DFT results

compound; symmetry; system; theory; remark; result
gaseous RuO2(HCOO)(OH); -; -; ωB97X-D3(BJ); -; dipole moment 2.63 D
magnesium oxide; -; As(O) center; G₀W₀@r²SCAN + r²SCAN relaxation energies; "an unsure finite-size correction; the host's gap may be too narrow; not converged with the cell's size; not checked against measurements"; "(5+/4+) defect level above the top of the valence band 1.43 eV; (4+/3+) defect level above the top of the valence band 1.47 eV"
the aqueous cleavage of the Si-N bond of Si(NH2)3-N(CH3)SiH3 (a cluster model of SiCN) by H3PO4; -; 3 further explicit waters, etchant at 1 mol/L, associative path; LC-ωPBE-D3(BJ)/SMD//B3LYP-D4; "this method missed its lab check; probably overstates the barrier, as another protonated group would leave first; ωB97M-V's Si-N barriers are far below those from measured etch rates"; "Gibbs free energy barrier at 25 °C (largest rise from the reactants or any preceding minimum) 42.7 kJ mol⁻¹; log₁₀(k_TST/s⁻¹) per bond (25 °C, [etchant] = 1 M) 5.3"
OH-terminated amorphous InGaZnO4 (6.9 OH nm⁻²); -; "surface Zn atom (bonded to 3 O, and to F of the adsorbate; 1.4 Å below the adsorbate-free surface's top heavy atom) beside reacted NF3 (split into FNO (with O from the slab, with no bond to the surface), F (on Ga and Zn) and F (on Ga)), coverage 0.86 per nm²"; PBEsol ΔSCF on r²SCAN+rVV10 geometries; "its lab check passed, but had no case like this; one small patch, and a learned potential made the glass; the surface is metastable, as it has a lower form; other products may be lower"; Zn 2p3/2 core-level shift with respect to the substrate line 0.72 eV
Si vacancy near the Si4O5N2/Si(001) interface; -; 5.0 Å into the Si from interface 2, at a site bonded to 4 Si, Fermi level at the VBM of Si, against Si; HSE06; "one site in one model; a nearby site is lower; a lower state of another sort isn't counted; not checked against measurements"; formation energy (q = 0) 2.72 eV
wurtzite CdS; P63mc; W on Cd's site; DD-RSH-CAM; -; "r_min(W–S), charge state q = +1 2.37 angstrom; displacement of W from the lattice site in charge state +1 0.12 angstrom; r_min(W–S), charge state q = 0 2.41 angstrom; displacement of W from the lattice site in charge state 0 0.23 angstrom"
clean Cu(111) surface; -; "trimethylaluminium adsorbed on a full inhibitor layer of acetic acid (bound by AcOH → C2H3O2* + ½ H2; 6.7 per nm²), 1.48 nm² cell"; r²SCAN+rVV10; -; "nearest-neighbor distance from the molecule's Al to inhibitor C 3.13 angstrom; height of the precursor's Al relative to the undisturbed layer's topmost non-H atom 2.8 angstrom; Bader net charge of the adsorbate 0.01 e"
one iodine atom incorporated on the aluminum sublattice in the outermost plane of the aluminum-terminated (100) face of RuAl; -; -; rev-vdW-DF2; metastable, as the impurity lies lower away from the site; "height of I relative to the top atomic plane of the clean surface 0.55 angstrom; distance of I from the ideal lattice position 0.55 angstrom; shortest I–Ru distance 2.66 angstrom; shortest I–Al distance 3.18 angstrom; AIM atomic charge q_I -0.11 e; max. host atom displacement 0.14 angstrom"
O* on clean W(110); -; coverage 0.88 per nm²; rev-vdW-DF2; -; shortest adsorbate–surface O–W distance 2.05 angstrom
the aqueous cleavage of the Si-O bond of Si(OH)-O at a corner of the prism Si6O9, on the edge between its two triangles, whose other corners bear H (a cluster model of SiO2) by HF with H3O⁺; -; 3 further explicit waters, etchant at 1 mol/L, its parts already together, associative path; ωB97M-V/SMD//B3LYP-D4; this method missed its lab check; "ΔE_elec of the reactant complex vs. separated reactants -36.9 kJ mol⁻¹; E_elec rel. to isolated reactants (TS1, Si-F formation/H transfer) -10.9 kJ mol⁻¹; E_elec rel. to isolated reactants (INT, adduct) -22.9 kJ mol⁻¹; ΔE(TS2, Si–O cleavage + H transfer) vs. separated reactants 2.1 kJ mol⁻¹; ΔE_elec of the product complex vs. separated reactants -55.1 kJ mol⁻¹"
aqueous-phase Si-N cleavage by HF + H3PO4 in Si(NH2)3-NHSiH3 (SiN cluster model); -; 3 further explicit waters, etchant at 1 mol/L, its parts already together, associative path; ωB97M-V/SMD//B3LYP-D4; "this method missed its lab check; probably overstates the barrier, as another protonated group would leave first; ωB97M-V's Si-N barriers are far below those from measured etch rates"; "gas-phase electronic contribution to the activation free energy at 25 °C 157.0 kJ mol⁻¹; implicit solvation contribution to the free energy barrier at 25 °C -48.1 kJ mol⁻¹; zero-point correction to the Gibbs free energy barrier at 25 °C -7.1 kJ mol⁻¹; thermal correction to ΔH‡ at 25 °C (ZPE not included) 1.1 kJ mol⁻¹; −TΔS‡ at 25 °C -4.4 kJ mol⁻¹"
OH-terminated amorphous SiO2 (4.1 OH nm⁻²); -; "C atom (in C3H9OSi; bonded to 3 H and Si; one of 2 alike) of the adsorbed product of the step O-H* + SiMe3(OMe) → O-SiMe2(OMe)* + CH4, coverage 0.69 per nm²"; PBEsol ΔSCF on r²SCAN+rVV10 geometries; "its lab check passed, but had no case like this; one small patch, and a learned potential made the glass; the surface is metastable, as it has a lower form; the product may have lower forms"; C 1s binding energy (referenced to the vacuum level of the adsorbate-free surface, calibrated to one measured line) 289.92 eV
Ni(iPr-amd) adsorbed on Ni-terminated δ-Ni2Si(100) (axes b < a < c); -; iPr-amd: N,N'-diisopropylacetamidinate; rev-vdW-DF2; -; longest C-N bond length in the adsorbate 1.51 angstrom
hexagonal vanadium disilicide; P6_222, No. 180; substitutional Si on the V sublattice paired with a single V vacancy; r²SCAN; "not checked against measurements; uses lower magnetic states in which it wasn't relaxed"; pairing energy (energy cost of separating the pair) for V vacancy and Si on V's site 0.33 eV
reaction Ni(Cp)* → Ni* + (Cp)* on Ni/Si-terminated NiSi(111); -; -; harmonic transition-state theory on r²SCAN+rVV10//rev-vdW-DF2; the same calculation in rev-vdW-DF2 missed its lab check on barriers; "base-10 logarithm of the forward reaction rate constant in s⁻¹ at 200 °C 1.3; base-10 logarithm of the forward reaction rate constant in s⁻¹ at 300 °C 3.3; base-10 logarithm of the forward reaction rate constant in s⁻¹ at 400 °C 4.7; lg(k_rev/s⁻¹) at 300 °C, site-normalised, unit coverages 1.3"
surface reaction RhCl(PF3)2* → Rh(PF3)2* + Cl* on the Si-terminated MnP-type RhSi(011) surface (axes b < a < c); -; -; harmonic transition-state theory on optB88-vdW//rev-vdW-DF2; "the same calculation in rev-vdW-DF2 missed its lab check on barriers; the barrier may be too low, as DFT didn't follow the whole path; it probably has a faster way to split"; "base-10 logarithm of the forward reaction rate constant in s⁻¹ at 200 °C 7.2; base-10 logarithm of the forward reaction rate constant in s⁻¹ at 300 °C 8.1; base-10 logarithm of the forward reaction rate constant in s⁻¹ at 400 °C 8.8; lg(k_rev/s⁻¹) at 300 °C, site-normalised, unit coverages 3.3; log10 of the reactive sticking coefficient at 300 °C 0.0"
beta-silicon nitride; -; C(Si) center, charge -2, C relaxed off the site, no free-carrier scattering, averaged over directions; PBEsol (partly with r²SCAN force constants) + T-matrix and Boltzmann transport; "the same calculation in r2SCAN missed its lab check on dopants that give free carriers; the defect's scattering is probably a little low; this method makes the pure crystal's conductivity far too high"; "κ_lat(300 K) at a defect concentration of 1×10¹⁷ cm⁻³ 163 W m⁻¹ K⁻¹; lattice thermal conductivity κ_L (300 K, 1e18 defects/cm³) 161 W m⁻¹ K⁻¹; κ_ph (T = 300 K, n_def = 1 × 10¹⁹ cm⁻³) 146 W m⁻¹ K⁻¹; κ_latt(300 K) at a defect concentration of 1×10²⁰ cm⁻³ 91.3 W m⁻¹ K⁻¹; phonon thermal conductivity at 300 K and a defect density of 1 × 10²¹ cm⁻³ 37.6 W m⁻¹ K⁻¹"
Ti; P63/mmc; in tension along [0001], other stresses relaxed; r²SCAN; in r2SCAN the structure is unstable, or nearly so, even before it's strained; "ε_trans along [2-1-10] at ε_axial = +30% -7.1 %; ε_trans along [2-1-10] at ε_axial = +32.5% -7.4 %; ε_trans along [2-1-10] at ε_axial = +35% -7.5 %; ε_trans along [2-1-10] at ε_axial = +37.5% -7.7 %; ε_trans along [2-1-10] at ε_axial = +40% -7.8 %; ε_trans along [2-1-10] at ε_axial = +42.5% -7.9 %"
gas-phase dissociative electron attachment e⁻ + LaCp → La + Cp⁻; -; -; ωB97M-V//ωB97X-D3(BJ); "not checked against measurements; a ground state's spin is unsure; spin-contaminated; an atom's spin-orbit lowering may be too small"; 0 K thermochemical limit for the reaction 2.30 eV
a shorted capacitor of polar (Pca21) Hf0.5Zr0.5O2 (001) between Rh(111) electrodes; -; 8 cation planes thick, ordered alloy, fcc Rh strained to fit the film, abrupt single-domain model, polarization counted from cubic fluorite; r²SCAN+rVV10; "not checked against measurements; the electrode is strained by up to 5.4%"; polarisation along the film normal at mid-thickness as a proportion of its bulk value 108 %
cubic molybdenum; Im-3m, No. 229; off-center C_Mo; r²SCAN; -; "point-defect relaxation volume from a 216-site supercell calculation -2.7 Å³; d_min(defect–Mo) 2.12 angstrom; C defect-atom offset from the site center, Δr 1.30 angstrom; Bader charge of the C defect atom -1.35 e"
rhombohedral lithium niobate; R3c, No. 161; (11-20) cleavage, LiNbO3-type structure, a corrugated cut whose sides interlock by 0.73 Å, with O outermost on both sides; r²SCAN+rVV10 on r²SCAN geometries; "not checked against measurements; a lower structure may be missing"; Griffith work of fracture after relaxation in a 1×1 in-plane cell (both fracture surfaces together) 2.81 J m⁻²
Al-terminated θ-CuAl2(110) with a flat, clean surface; -; cut with its top layer 0.77 Å above the next (Cu) layer, primitive surface cell; LAK + Boltzmann transport; the same calculation in r2SCAN missed its lab check on pure metals; "1 − p, with p the Fuchs specularity parameter (0 for specular reflection) 0.241; Δρ·d per surface, thick-film limit, averaged over current directions 3.24 μΩ cm nm; resistivity increase due to surface scattering times film thickness, per surface, for thick films carrying current along [001] 2.20 μΩ cm nm; resistivity increase due to surface scattering times film thickness, per surface, for thick films carrying current along [1-10] 4.26 μΩ cm nm; pre-relaxation diffuseness 1 - p of electron scattering (0 if perfectly specular) 0.343; fully diffuse value of one surface's contribution to (ρ − ρ_0)d in a thick film 13.44 μΩ cm nm"
the reaction Al(N(CH3)2)3* → Al(N(CH3)2)2* + N(CH3)2* on Al-terminated Al3Ti(110); -; -; RPBE//rev-vdW-DF2; "the saddle has no imaginary mode on a rigid slab; the barrier may be too low, as DFT didn't follow the whole path"; "E_a from the adsorbed reactant 0.65 eV; saddle-point energy with respect to the gaseous reactant -0.28 eV"